Calculated properties

the reaction AlI3* → AlI2* + I* on Al-terminated γ-TiAl(110) precovered with 17.5 Al per nm², 1.37 nm² cell / optB88-vdW//rev-vdW-DF2 (remark: the same calculation in rev-vdW-DF2 missed its lab check on clean surfaces' barriers) / activation barrier relative to the adsorbed reactant 0.22 eV / apparent activation energy relative to the gas-phase reactant -1.67 eV
process HF + SiF3(Ge(SiH3)3) → SiF4 + GeH(SiH3)3 in the aqueous phase, in pure water, 1 M undissociated molecules, continuum solvation only / ωB97M-V/C-PCM//B3LYP-D4 (remark: checked against only a few measurements) / Gibbs free energy of reaction at 25 °C -107.3 kJ/mol
clean tantalum (110) surface, ordered monolayer of the carboxylic acid C3H6O2 (R-COOH → RCOO* + ½ H2, R = ethyl), 4.35 molecules/nm², 1 per cell / BEEF-vdW on rev-vdW-DF2 geometries (remark: this kind of calculation missed its lab check; such changes were mostly too negative; a carboxylate has bent over, and binds through its carbon too) / work function change upon coating -1.51 eV
amorphous 2:3:1 indium-gallium-zinc oxide, O atom (neighbours Ga at 1.90 Å (which has 4 O), Zn at 2.03 Å (4 O), In at 2.08 Å (4 O), In at 2.41 Å (5 O); 2.58 Å from the defect) at an O vacancy (charge +2; the missing O was bonded to 4 In; nearest metals In at 2.0 Å, In at 2.3 Å, In at 2.3 Å, In at 2.4 Å and Ga at 3.8 Å) / r2SCAN with a full core hole (remark: such values missed their lab check; a learned potential made the glass; includes a lasting rearrangement of the glass) / defect-induced shift of the same atom's O K-edge onset 0.02 eV / shift in the center of gravity of the O K-edge absorption relative to the same atom without the defect -0.24 eV
amorphous In-Ga-O with In:Ga = 1:1, Ga atom (bonded to 4 O; to 5 O without the defect; 2.28 Å from the defect) at interstitial H (charge -1; as a hydroxyl; nearest metals Ga at 2.3 Å, Ga at 2.6 Å, In at 2.6 Å, Ga at 2.6 Å and In at 2.7 Å) / LAK on r2SCAN geometries (remark: such values missed their lab check; a learned potential made the glass; metals trap two of the electrons, and in HSE06 such forms are almost never as stable as charge +1; includes a lasting rearrangement of the glass) / nuclear quadrupole coupling constant C_Q of ⁷¹Ga 27.1 MHz
amorphous Hf2Si2O5N2, one N2 molecule, at one cell's lowest site, centred 2.57 Å from the nearest atom of the undisturbed glass, closest contact N to O 2.50 Å / rev-vdW-DF2 on r2SCAN+rVV10 geometries (remark: not checked against measurements; a learned potential made the glass) / binding energy of the dissolved species in the host (free gas as zero, negative if bound) 0.99 eV
MgZnSe2 (P-4m2), Ti on Mg's site, an ordered alloy, with the pure elements as reservoirs / HSE06 (remark: a hybrid suits this metal reservoir poorly; not checked against measurements) / ΔH_f (E_F = E_VBM + E_g/2) 0.48 eV / favored charge state for the Fermi level at the gap center 1 e / charge-state +2 formation energy (E_F at the VB maximum) -1.50 eV / charge-state +1 formation energy (E_F at the VB maximum) -0.99 eV / charge-state 0 formation energy (E_F at the VB maximum) 0.80 eV
N_O defect near the polar-face SiO2/4H-SiC interface, 0.9 Å inside the amorphous SiO2 layer from interface 1, which it forms with the Si face ((0001)) of 4H-SiC, at a site with 2 bonds to Si / HSE06 (remark: one site in one model) / total spin magnetic moment (q = 0) 1 μ_B / d_min of the N atom (bond to Si, q = 0) 1.691 angstrom / intrinsic atomic orbital (IAO) partial charge of N in charge state 0 -0.78 e / maximum Hirshfeld spin moment on a single atom (N), charge state 0 0.72 μ_B
amorphous In-Zn oxide (In:Zn = 5:1), In atom (with a share of the trapped electrons; neighbours O at 2.14, 2.18, 2.23, 2.32 and 2.45 Å; nearest metal In at 3.03 Å; 2.69 Å from the defect) at interstitial H (charge -1; as a hydroxyl; nearest metals In at 2.6 Å, In at 2.7 Å, In at 2.7 Å, In at 3.0 Å and In at 3.1 Å) / HSE06 on r2SCAN geometries (remark: such values missed their lab check, which had only other elements; a learned potential made the glass; it may ionize in a larger cell; metals trap two of the electrons, and in HSE06 such forms are almost never as stable as charge +1; includes a lasting rearrangement of the glass) / ¹¹⁵In C_Q -200 MHz / EFG asymmetry parameter η 0.66
monoclinic (P21/c) ZrO2 with Ca on 3.12% of the cation sites and W on 3.12% of the cation sites, stress-free, one quasi-random Zr30CaWO64 cell / PBEsol (remark: not checked against measurements) / energy relative to the polar orthorhombic Pca2_1 phase -47.4 meV per formula unit
bare Cu(111), Cl atom (bonded to 3 Cu of the surface) of the adsorbed product of the step BCl3 → BCl2* + Cl*, coverage 1.14 per nm² / r2SCAN ΔSCF on r2SCAN+rVV10 geometries (remark: its lab check passed, but had no case like this; the product may have lower forms) / E_B(Cl 2p3/2) (E_F = 0, calibrated to one experimental line) 198.36 eV
YAG (Y3Al5O12), point defect Cd_Al, site 16a, first coordination shell 6 × O, average site–O distance 1.92 Å / DD-RSH-CAM (remark: a lower state may be missing; a charge may not be stable; this method missed its lab check on levels) / PL FWHM (300 K, electron capture, initial charge 0) 0.64 eV
MgO (magnesium oxide), Li_Mg–Li_Mg pair, most stable configuration of each charge state / DD-r2SCAN (remark: the supercell may bias an open shell's anisotropy; not checked against measurements) / algebraically smallest eigenvalue of P_ij, the elastic dipole tensor, in the -1 charge state with E_F at the valence-band edge (positive if the crystal expands) -1.6 eV / middle of the three eigenvalues of the elastic dipole P, charge state q = -1, Fermi level pinned at the VBM, P > 0 for expansion 1.1 eV / most positive principal value of the elastic dipole tensor for charge state -1, Fermi level pinned at the VBM (positive for an expansive defect) 4.0 eV
Si–Ge bond oxidation by aqueous H2O2/HF in the SiH(GeH3)2-GeH3 cluster model of SiGe, 3 extra waters included explicitly, relative to the preassociated etchant at 1 M, multistep oxidation path / ωB97M-V/SMD//B3LYP-D4 (remark: this method missed its lab check) / Gibbs free energy of the reactant complex relative to the separated reactants at 25 °C 24.2 kJ/mol / relative Gibbs free energy of TS1 (Si-O bond forming and 2 H transfers, 25 °C, separated reactants set to zero) 126.8 kJ/mol / Gibbs free energy of the intermediate (adduct) relative to the separated reactants at 25 °C 126.5 kJ/mol / free energy of the second TS referenced to infinitely separated reactants (Ge–O forms, Si–Ge breaks, O–O breaks, 2 H transfers) at 25 °C 138.2 kJ/mol / Gibbs free energy change from the separated reactants to the product complex at 25 °C -395.0 kJ/mol
clean W(110) surface after addition of 3.5 O/nm², recoil ejection of W from the surface, outward normal kick of 12.17 eV, W site with 10 W-W and 1 W-O bonds to the surface, 1.15 Å down from the uppermost atom, 0.85 nm² surface cell at 0 K, one trajectory / r2SCAN molecular dynamics / peak retarding force on the recoiling tungsten atom 4.10 eV/Å / upward shift of the tungsten atom where the force is largest 0.54 angstrom / outgoing angle θ_out measured from the normal as the W gets clear of the surface 35 ° / E_kin,∥(W) on clearing the surface 0.20 eV / total kinetic energy of the slab atoms at the moment the W comes clear 0.94 eV / displacement of the most displaced slab atom as the tungsten atom clears the surface 0.27 angstrom
Si dangling bond (backed by two O and one Si) with Sb in place of the Si near the interface of SiO2 on Si0.75Ge0.25(110) strained to Si, 1.4 Å into the a-SiO2 from interface 1 / HSE06 (remark: one site in one model; not checked against measurements) / passivation reaction energy (negative if exothermic) exchanging atoms with rhombohedral Sb and Si (Fermi level at mid-gap of Si0.75Ge0.25) 1.16 eV
amorphous SiO2 with 2.1 OSiMe3 and 2.1 OH per nm², F atom (bonded to Hf; one of 4 alike) of intact adsorbed HfF4, coverage 0.69 per nm² / HSE06 ΔSCF on r2SCAN+rVV10 geometries (remark: its lab check passed, but had no case like this; one small patch, and a learned potential made the glass; the surface is metastable, as it has a lower form) / F 1s core-level binding energy (CLBE, from the surface's pre-adsorption vacuum level, aligned to one measured peak) 689.54 eV
amorphous In-Zn-O with In:Zn = 1:5, Zn atom (with a share of the trapped electrons; neighbours O at 1.95, 1.95 and 2.03 Å; nearest metal Zn at 2.69 Å; 2.57 Å from the defect) at interstitial H (charge -1; as a hydroxyl; nearest metals Zn at 2.4 Å, Zn at 2.6 Å, Zn at 2.7 Å, Zn at 2.9 Å and Zn at 3.0 Å) / LAK ΔSCF on r2SCAN geometries (remark: not checked against measurements; a learned potential made the glass; it may ionize in a larger cell; metals trap two of the electrons, and in HSE06 such forms are almost never as stable as charge +1; without the cell's charged background, about 0.2 eV higher per unit of positive charge) / Zn 2p XPS binding energy shift vs. the mean over Zn atoms in the defect-free film -0.42 eV
N on O's site in amorphous In-Ga-Zn oxide (In:Ga:Zn = 2:2:1), at an O site originally bonded to Ga at 1.85 Å, Ga at 1.86 Å, In at 2.25 Å / HSE06 (relaxed in HSE06) (remark: a learned potential made the glass; not checked against measurements, and a related check on crystals missed; one site in one model) / donor level (+/0) below E_c 0.58 eV / donor level (+/0) above E_v 1.92 eV
hydroxylated (001) surface of anatase TiO2 with 4.7 terminal OH groups per nm², surface O atom (bonded to 3 Ti, and to Hf of the adsorbate; 1.8 Å below the adsorbate-free surface's top heavy atom; one of 2 alike) beside intact adsorbed HfBr4, θ = 0.78 nm⁻² / HSE06 ΔSCF on r2SCAN+rVV10 geometries (remark: its lab check passed, but had no case like this; the real surface's full reconstruction is left out) / O 1s core-level binding energy (CLBE, from the surface's pre-adsorption vacuum level, aligned to one measured peak) 536.01 eV / binding energy offset of the oxygen 1s photoemission peak from the substrate's own peak 0.25 eV
InGaZnO4 (indium gallium zinc oxide), O recoil, layered, Ga/Zn-ordered, axes b < a < c, PKA bonded to 1 Ga and 3 In, 182-atom supercell, 0 K, recoil ~3° off [001], 56° from the closest bond direction, impact parameter 1.7 Å to the O atom 4.5 Å ahead / r2SCAN molecular dynamics / max. KE of any other atom (E_PKA = 11.9 eV) 0.9 eV / max. KE of any other atom (E_PKA = 14.3 eV) 1.1 eV / max. KE of any other atom (E_PKA = 17.2 eV) 1.1 eV
reaction Ir(EtCp)(chd)* + H* → Ir(chd)* + EtCpH* on Ir(211) precovered with 5.5 H per nm², 1.82 nm² cell, EtCpH: 1-ethylcyclopentadiene, chd: 1,3-cyclohexadiene / harmonic transition-state theory on RPBE//rev-vdW-DF2 (remark: an adsorbate's ring lies on the surface, and has nearly left its metal; may be too fast, as any rise to the separated fragments isn't counted) / log10 of the forward rate constant in site⁻¹ s⁻¹ at 200 °C and unit coverages 3.0 / log10 of the forward rate constant in site⁻¹ s⁻¹ at 300 °C and unit coverages 5.0 / log10 of the forward rate constant in site⁻¹ s⁻¹ at 400 °C and unit coverages 6.4
amorphous Ga-Zn-O with Ga:Zn = 2:1, O atom (bonded to 2 Ga and 1 Zn at 1.81 to 2.00 Å), pristine, quenched model 7 / HSE06 on r2SCAN geometries (remark: such values missed their lab check; a learned potential made the glass) / nuclear quadrupole coupling constant C_Q of ¹⁷O 5.89 MHz
gaseous SnMe3(NiPr2), name: (diisopropylamido)trimethyltin / G0W0@ωB97X-D3(BJ)//ωB97X-D3(BJ) / E_B of occupied level 1 (numbered from the HOMO, degenerate levels grouped) 7.6 eV